Calculated properties

Formula  Case  Functional  Ta-C distance (bond that the reaction breaks) [Å]  Ta-C Mayer bond order (bond that the reaction breaks)  Al-H distance (bond that the reaction breaks) [Å]  Al-H Mayer bond order (bond that the reaction breaks)  Ta-H distance (bond that the reaction forms) [Å]  Ta-H Mayer bond order (bond that the reaction forms)
transition state of the gas-phase ligand exchange TaH3Cp2 + AlH3 → TaH4Cp + AlH2Cp  singlet path, step 1 of 2  ωB97X-D3(BJ)  2.41  1.12  1.73  0.36  1.81  0.58